- isolated neutral V–Ta atom pair, b = 0 trajectory on the lowest electronic state found, as a function of relative translational energy: scalar-relativistic LDA (remark: not checked against measurements) apsis of the collision at 300 eV 0.829 angstrom, apsis of the collision at 1000 eV 0.621 angstrom, apsis of the collision at 3000 eV 0.4468 angstrom
- an isolated pair of neutral F and Tl atoms, lowest electronic state found, head-on collision, by centre-of-mass energy: scalar-relativistic r²SCAN (remark: not checked against measurements) apsis of the collision at 300 eV 0.739 angstrom, apsis of the collision at 1000 eV 0.520 angstrom, apsis of the collision at 3000 eV 0.3527 angstrom
- isolated neutral Pd–Pb atom pair, b = 0 trajectory on the lowest electronic state found, as a function of relative translational energy: scalar-relativistic Hartree-Fock (remark: not checked against measurements) apsis of the collision at 300 eV 1.017 angstrom, apsis of the collision at 1000 eV 0.760 angstrom, apsis of the collision at 3000 eV 0.558 angstrom
- isolated neutral Zn–Nb atom pair, b = 0 trajectory on the lowest electronic state found, as a function of relative translational energy: scalar-relativistic ωB97M-V (remark: not checked against measurements) apsis of the collision at 1 eV 2.109 angstrom, apsis of the collision at 3 eV 1.907 angstrom, apsis of the collision at 10 eV 1.627 angstrom, apsis of the collision at 30 eV 1.348 angstrom, apsis of the collision at 100 eV 1.061 angstrom, apsis of the collision at 300 eV 0.822 angstrom
- isolated neutral Fe–Cu atom pair, b = 0 trajectory on the lowest electronic state found, as a function of relative translational energy: scalar-relativistic MP2 (remark: not checked against measurements) apsis of the collision at 3000 eV 0.3738 angstrom
- isolated neutral H–Bi atom pair, b = 0 trajectory on the lowest electronic state found, as a function of relative translational energy: scalar-relativistic r²SCAN (remark: not checked against measurements) apsis of the collision at 300 eV 0.3904 angstrom, apsis of the collision at 1000 eV 0.2321 angstrom, apsis of the collision at 3000 eV 0.1349 angstrom
- an isolated pair of neutral W and Au atoms, lowest electronic state found, head-on collision, by centre-of-mass energy: scalar-relativistic Hartree-Fock (remark: not checked against measurements) apsis of the collision at 1000 eV 0.774 angstrom, apsis of the collision at 3000 eV 0.586 angstrom
- isolated neutral Be–Cs atom pair, b = 0 trajectory on the lowest electronic state found, as a function of relative translational energy: scalar-relativistic r²SCAN (remark: not checked against measurements) apsis of the collision at 1000 eV 0.3837 angstrom, apsis of the collision at 3000 eV 0.2379 angstrom
- isolated neutral S–Tl atom pair, b = 0 trajectory on the lowest electronic state found, as a function of relative translational energy: scalar-relativistic PBE0 (remark: not checked against measurements; lacks spin-orbit coupling, which matters here) apsis of the collision at 1 eV 1.816 angstrom, apsis of the collision at 3 eV 1.737 angstrom, apsis of the collision at 10 eV 1.578 angstrom, apsis of the collision at 30 eV 1.363 angstrom, apsis of the collision at 100 eV 1.087 angstrom
- an isolated pair of neutral F and Zn atoms, lowest electronic state found, head-on collision, by centre-of-mass energy: scalar-relativistic CCSD(T) (remark: not checked against measurements) apsis of the collision at 1000 eV 0.4032 angstrom, apsis of the collision at 3000 eV 0.2608 angstrom
- isolated neutral Mg–Mn atom pair, b = 0 trajectory on the lowest electronic state found, as a function of relative translational energy: scalar-relativistic LDA (remark: not checked against measurements) apsis of the collision at 1000 eV 0.4234 angstrom, apsis of the collision at 3000 eV 0.2766 angstrom
- isolated neutral Cl–Sr atom pair, b = 0 trajectory on the lowest electronic state found, as a function of relative translational energy: scalar-relativistic Hartree-Fock (remark: not checked against measurements) apsis of the collision at 1000 eV 0.537 angstrom, apsis of the collision at 3000 eV 0.3624 angstrom
- isolated neutral Se–Os atom pair, b = 0 trajectory on the lowest electronic state found, as a function of relative translational energy: scalar-relativistic Hartree-Fock (remark: not checked against measurements; lacks spin-orbit coupling, which matters here) apsis of the collision at 1 eV 1.885 angstrom, apsis of the collision at 3 eV 1.812 angstrom, apsis of the collision at 10 eV 1.642 angstrom, apsis of the collision at 30 eV 1.423 angstrom, apsis of the collision at 100 eV 1.161 angstrom
- isolated neutral B–Ar atom pair, b = 0 trajectory on the lowest electronic state found, as a function of relative translational energy: scalar-relativistic r²SCAN (remark: not checked against measurements) apsis of the collision at 1 eV 1.920 angstrom, apsis of the collision at 3 eV 1.560 angstrom, apsis of the collision at 10 eV 1.238 angstrom, apsis of the collision at 30 eV 0.992 angstrom, apsis of the collision at 100 eV 0.731 angstrom, apsis of the collision at 300 eV 0.4824 angstrom
- isolated neutral P–Y atom pair, b = 0 trajectory on the lowest electronic state found, as a function of relative translational energy: scalar-relativistic ωB97M-V (remark: not checked against measurements) apsis of the collision at 1 eV 1.821 angstrom, apsis of the collision at 3 eV 1.735 angstrom, apsis of the collision at 10 eV 1.552 angstrom, apsis of the collision at 30 eV 1.314 angstrom, apsis of the collision at 100 eV 1.037 angstrom, apsis of the collision at 300 eV 0.770 angstrom
- isolated neutral P–Ba atom pair, b = 0 trajectory on the lowest electronic state found, as a function of relative translational energy: scalar-relativistic LDA (remark: not checked against measurements) apsis of the collision at 1 eV 1.922 angstrom, apsis of the collision at 3 eV 1.832 angstrom, apsis of the collision at 10 eV 1.644 angstrom, apsis of the collision at 30 eV 1.413 angstrom, apsis of the collision at 100 eV 1.120 angstrom, apsis of the collision at 300 eV 0.827 angstrom